Nb2NiRuSn2 (I-42d, no. 122), n-type conduction / r²SCAN + SOC (remark: The undoped crystal's own electrons and holes change the coefficient by 10 μV/K or more up to 10¹⁹ per cm³ at 600 K and up to 10²⁰ at 900 K, and the second set's often at heavier doping and lower temperature too. Those values hang on the gap, and on giving electrons and holes the same relaxation time. HSE06 gives these bands a gap of 0.58 eV) / Seebeck coefficient at 300 K and a carrier concentration of 1e+18 cm⁻³: -522 uV/K / Seebeck coefficient at 300 K and a carrier concentration of 1e+19 cm⁻³: -326 uV/K / Seebeck coefficient at 300 K and a carrier concentration of 1e+20 cm⁻³: -148 uV/K / Seebeck coefficient at 300 K and a carrier concentration of 1e+21 cm⁻³: -43 uV/K
Zr2NiRuBi2 (I-42d, no. 122), valence-band holes / r²SCAN + SOC (remark: The undoped crystal's own electrons and holes change the coefficient by 10 μV/K or more up to 10¹⁸ per cm³ at 600 K and up to 10¹⁹ at 900 K, and the second set's often at heavier doping and lower temperature too. Those values, of which some even have their sign reversed, hang on the gap, and on giving electrons and holes the same relaxation time. HSE06 gives these bands a gap of 0.67 eV) / Seebeck coefficient at 300 K and a carrier concentration of 1e+18 cm⁻³: 455 uV/K / Seebeck coefficient at 300 K and a carrier concentration of 1e+19 cm⁻³: 267 uV/K / Seebeck coefficient at 300 K and a carrier concentration of 1e+20 cm⁻³: 133 uV/K / Seebeck coefficient at 300 K and a carrier concentration of 1e+21 cm⁻³: 87 uV/K